Computed values

- Fe3Zn (R-3m): HSE06 net moment 2.2 μB per atom
- Mn2C (I4/mcm): PBEsol net moment 0.2 μB per atom
- HfFeS2 (P-31m): optPBE-vdW (remark: not the ground state) net moment 0.6 μB per atom
- CuRh2Zn (I-4m2): HSE06 net moment 0.3 μB per atom
- TiAgF6 (P-1): HSE06 net moment 0.1 μB per atom
- TiCo2Al2 (I4/mmm), at 4 GPa: HSE06 (remark: doubtful: it relaxed to a cell whose proportions differ from the given one's by over 8%) net moment 0.7 μB per atom
- L12 TiCo3 (Pm-3m): PBEsol net moment 0.6 μB per atom
- VSe (P63/mmc), +2% [0001] uniaxial strain, lateral dimensions fixed: PBEsol (remark: not the ground state) net moment 1.1 μB per atom
- CuAuF4 (C2/m): HSE06+D3(BJ) net moment 0.0 μB per atom
- PtPdNi4 (F-43m): mBEEF (remark: doubtful: the cell isn't fully relaxed) net moment 0.5 μB per atom
- MnRhPtSn (F-43m): rSCAN net moment 1.2 μB per atom
- BaMn2Sb2 (I4/mmm), +1% [100] uniaxial strain: MS-B86bl (remark: not the ground state) net moment 1.6 μB per atom